Simulation summary

NbNO [I41md], (100) surface, 5.9 Å film / SCAN (remark: doubtful: it includes the strain energy of another functional's geometry) / γ$_{surf}$ 0.9 J/m²
IrPtO$_{4}$ [P-42$_{1}$m], substitutional P on the O site (next to 1 Ir and 2 Pt), substituted fraction x = 1/16 / SevenNet-0 (machine-learned potential) / ΔE$_{sub}$ 3.2 eV
HfSn$_{2}$SSe$_{5}$ [Cm], atomically thin sheet, 1L / HSE06@PBE / computed bandgap energy 1.0 eV
ordered AlP$_{0.8}$As$_{0.2}$ [Imm2] / vdW-DF-cx (remark: doubtful) / electron effective mass 0.32 m0
vanadium(IV) oxide, (100) slab, ~9 Å thick / PBE+U / average DOS within approximately ±0.2 eV of the Fermi level 0.244 states/eV per atom / spin polarisation near the Fermi level 100 % / largest atomic spin magnetic moment 1.452 μ_B
AlGaO$_{3}$ [R3c], neutral Ga-on-Al antisite defect, 40-atom supercell / r²SCAN / mean outward displacement of first-shell atoms from the defect site 0.049 Å / largest host-atom relaxation distance 0.060 Å
diamond cubic elemental silicon(111), 12.6 Å thick hydrogen-passivated film / SCAN / surface energy γ relative to the bulk crystal and gas-phase H$_{2}$ 0.112 J/m²
InAlNSb(11-20) [R3m], 3.9 Å thick layer / PBE / γ$_{surf}$ 0.2 J/m²